Task: estimate the r2SCAN+SOC result for the (10-10) surface of WN (P63mc) (5.0 Å film) (remark: doubtful).
Answer: density of states within about 0.4 eV of the Fermi level 0.741 states/eV per atom

Q: What does DFT-LDA give for As3FeMn3Ru2 (No. 38)?
A: The density of states within about 0.4 eV of the Fermi level is 0.651 states/eV per atom, the spin polarisation near the Fermi level is -34.78 % and the largest spin moment on one atom is 3.435 μB.

Task: estimate the DFT (PBE) result for Ag substituting for Ru in B2 AlRu (Pm-3m) (1 in 16) (remark: doubtful).
Answer: density of states within about 0.4 eV of the Fermi level 0.648 states/eV per atom

Task: estimate the DFT (PBEsol) result for the point defect Sn_Nb in cubic CNb (1 in 16).
Answer: density of states within about 0.4 eV of the Fermi level 0.368 states/eV per atom

Task: estimate the PBE+D3(BJ) result for the point defect Ti_Sn^{×} in SnTe4Ti (No. 10) (24-atom cell).
Answer: density of states within about 0.4 eV of the Fermi level 0.563 states/eV per atom

Q: What does DFT (PBEsol) give for Al substituting for B in LaB6 (Pm-3m) (1 in 24)?
A: The density of states within about 0.4 eV of the Fermi level is 0.133 states/eV per atom.

Q: What does r2SCAN meta-GGA give for ZrN (P63/mmc)?
A: The density of states within about 0.4 eV of the Fermi level is 0.257 states/eV per atom.

Q: What does r2SCAN meta-GGA give for CSi3 (No. 115) (under +1.2% of biaxial strain in the (001) plane)?
A: The density of states within about 0.4 eV of the Fermi level is 0.097 states/eV per atom.

Q: What does DFT (PBEsol) give for Mn4CoNiCu2Sb4 (I-42m)?
A: The density of states within about 0.4 eV of the Fermi level is 0.339 states/eV per atom, the spin polarisation near the Fermi level is 30.22 %, the largest spin moment on one atom is 3.719 μB and the energy of mixing from Mn2CoCuSb2 and Mn2NiCuSb2 in the P-4m2 structure is -3.551 meV/atom.

Q: What does LAK give for Ir3O8W (No. 71)?
A: The density of states within about 0.4 eV of the Fermi level is 0.398 states/eV per atom.

Q: What does DFT (PBE) give for Ta2GaAg5 (P-4m2)?
A: The density of states within about 0.4 eV of the Fermi level is 0.551 states/eV per atom.

Task: estimate the DFT-LDA result for ordered Si2.5Ge0.5C2 (No. 8).
Answer: density of states within about 0.4 eV of the Fermi level 0.085 states/eV per atom

Task: estimate the DFT (PBE) result for the point defect Mg_Cu^{×} (13-fold site) in CuMg (No. 99) (24-atom cell).
Answer: density of states within about 0.4 eV of the Fermi level 0.284 states/eV per atom

Q: What does GFN1-xTB (tight binding) give for GeCSi6 (R3)?
A: The density of states within about 0.4 eV of the Fermi level is 0.233 states/eV per atom and the energy of mixing from GeSi3 and CSi3 in the R-3 structure is 83.70 meV/atom.

Task: estimate the DFT (PBE) result for the point defect Ga_Sn in CSnTi2 MAX phase (1 in 8).
Answer: density of states within about 0.4 eV of the Fermi level 0.456 states/eV per atom

Task: estimate the SCAN result for InGaNAs (P3m1).
Answer: density of states within about 0.4 eV of the Fermi level 0.261 states/eV per atom